Computed values

## PbAuO2 in P-1
DFT (r2SCAN) results
2p-projected electron count per O site in the occupied bands: 4.9
mean energy of the filled oxygen 2p states measured from the valence band edge: -3.63 eV

## Br2 Cl2 Cr1 Cs2 in Cmce
r2SCAN+U+rVV10 results
average Bader volume per Cs atom: 37.4 Å³
average Bader volume per Cr atom: 12.2 Å³
average Bader volume per Br atom: 41.5 Å³
average Bader volume per Cl atom: 28.2 Å³

## Pt2 Se3 Te1 in C2/m
r2SCAN+rVV10 results
C11: 47.1 GPa
C12: 31.0 GPa
C13: 40.3 GPa
C22: 136 GPa
C23: 30.0 GPa
C33: 60.7 GPa

## Ir1 Rh1 Sn2 Ta2 in Pm
DFT (r2SCAN) results
V/N: 19.6 Å³/atom

## spodiosite-type Ca₂CrO₄Cl
r2SCAN+U results
T_Curie: 2.1 K
TMF: 2.8 K
paramagnetic Curie temperature θp: 2.8 K
width of the magnon spectrum: 2.6 meV
magnon stiffness: 7.1 meV Å²
exchange stiffness A: 0.02 pJ/m

## Tm1 Zn5 in P6₃/mmc
DFT (r2SCAN) results
bulk modulus B0: 92 GPa

## Au1 Bi1 S2 in R3̄m
r2SCAN+rVV10 results
S NQCC (absolute value): 6.98 MHz
highest ν_NQR(S): 3.49 MHz

## Gd1 H1 Ni2 Si1 in Cmcm
DFT (r2SCAN) results
D(EF): 0.31 per eV per atom